Computed values

* In<sub>2</sub>Te (space group No. 164): r2SCAN+rVV10 shear elastic modulus 18 GPa, E-modulus 45 GPa
* AgSbS (space group No. 62): r2SCAN+rVV10 shear elastic modulus 10 GPa, E-modulus 28 GPa
* InGa<sub>4</sub>As<sub>5</sub> (space group No. 44): r2SCAN+rVV10 shear elastic modulus 43 GPa, E-modulus 107 GPa
* Y<sub>3</sub>NbO<sub>7</sub> (space group No. 20): r2SCAN meta-GGA shear elastic modulus 83 GPa, E-modulus 209 GPa [measured: Y3NbO7 (Fm-3m): Young's modulus = 236 GPa]